La2InGaO6 (space group R-3) by DFT-PBEsol => me* 0.52 m0
Ba2AgAuO4 (space group C2/m) by r2SCAN-L => me* 0.70 m0
La4Ti4SiGeO18 (space group Cm) by DFT-r2SCAN (remark: doubtful) => me* 2.34 m0
PbCdTe2 (space group Pmc21) by DFT-r2SCAN => me* 0.44 m0
InCdBiBr6 (space group P312) by DFT-r2SCAN => me* 0.97 m0
AgSb3O6 (space group P2/m) by DFT-PBEsol (remark: doubtful) => me* 0.73 m0
SnAs4Se7 (space group P-3m1) by DFT (LDA) (remark: doubtful: the gap is so narrow that the bands may be inverted) => me* 0.14 m0
BeAg2SiS4 (space group I-4) by EV93 => me* 0.29 m0
half-Heusler YNiBi (space group F-43m), under 2 GPa by DFT-PBEsol (remark: doubtful: the gap is so narrow that the bands may be inverted) => me* 0.70 m0
Al4P3N (space group P-43m) by DFT-PBEsol => me* 0.22 m0
CsZnAs (space group P-6m2) by DFT-PBEsol => me* 0.05 m0
K3RbSnGeAs4 (space group P1) by DFT-r2SCAN (remark: doubtful) => me* 1.11 m0